Computed values

amorphous InGaZnO4 of low density (5.24 g/cm³), O atom (of a hydroxyl; neighbours Ga at 1.94 Å (which has 5 O), In at 2.31 Å (6 O); H at 0.968 Å; 0.97 Å from the defect) at interstitial H (charge +1; as a hydroxyl; nearest metals Ga at 2.4 Å, Ga at 2.6 Å, In at 2.8 Å, In at 3.1 Å and Zn at 3.3 Å), 1 eV broadening, energy scale calibrated to ZnO's measured peak / r2SCAN with half a core hole (remark: such values missed their lab check; a learned potential made the glass; includes a lasting rearrangement of the glass) / onset of the O K-edge absorption (where the cross-section reaches 0.25 Mb): 533.98 eV / centroid of the O K-edge absorption (over 528 to 548 eV): 540.04 eV / peak energy of the O K-edge absorption (1st of 4 peaks): 535.5 eV / peak energy of the O K-edge absorption (2nd of 4 peaks): 537.8 eV / peak energy of the O K-edge absorption (3rd of 4 peaks): 541.4 eV / peak energy of the O K-edge absorption (4th of 4 peaks): 545.3 eV